Simulation summary

r2SCAN run on amorphous Ta50Si20N30 with one Ta atom replaced by Ga, mean value over the sites sampled (remark: not checked against measurements; a learned potential made the glass) finished: energy of substitution with Ga and Ta chemical potentials taken from the bulk elements = 1.65 eV
PBEsol on r2SCAN geometries run on amorphous Ru46W28N26 with one Ru atom replaced by Y, mean value over the sites sampled (remark: not checked against measurements; a learned potential made the glass; the glass settled further at some sites; only 2 sites gave a value) finished: energy of substitution with Y and Ru chemical potentials taken from the bulk elements = -0.33 eV
BEEF-vdW on rescaled rev-vdW-DF2 geometries run on Mo at one N site 4.8 Å deep in the N-terminated ε-TaN(10-11) slab, molybdenum relaxes away from the ideal site (remark: the same calculation in rev-vdW-DF2 missed its lab check on pure metals; metastable, as a structure with a displaced host atom lies over 1 eV lower) finished: E_sub(Mo_N), references solid Mo and gaseous NH3 − 3/2 H2 = 8.65 eV
RPBE on r2SCAN geometries run on amorphous Ta50C25N25 with one Ta atom replaced by Pd, mean value over the sites sampled (remark: not checked against measurements; a learned potential made the glass) finished: energy of substitution with Pd and Ta chemical potentials taken from the bulk elements = 1.47 eV
rev-vdW-DF2 run on single Nb dopant replacing a host atom 5.2 Å under the Rh(110) surface (remark: this method missed its lab check on pure metals) finished: substitution energy of Nb for Rh relative to bulk Nb and bulk Rh = -1.89 eV
RPBE on rescaled rev-vdW-DF2 geometries run on single Nb dopant replacing a host atom 3.7 Å under the Cu(110) surface (remark: the same calculation in rev-vdW-DF2 missed its lab check on pure metals) finished: substitution energy of Nb for Cu relative to bulk Nb and bulk Cu = 1.16 eV
rev-vdW-DF2 run on one Nb dopant at a first-layer Ru lattice site of the Ru(0001) slab (remark: this method missed its lab check on pure metals) finished: substitution energy of Nb for Ru relative to bulk Nb and bulk Ru = -0.94 eV, ΔE_seg (this site minus the equivalent site at 4.2 Å depth) = -0.45 eV
r2SCAN run on amorphous Ir45Ta55 with one Ta atom replaced by Pt, mean value over the sites sampled (remark: not checked against measurements; a learned potential made the glass; only 2 sites gave a value) finished: energy of substitution with Pt and Ta chemical potentials taken from the bulk elements = -0.46 eV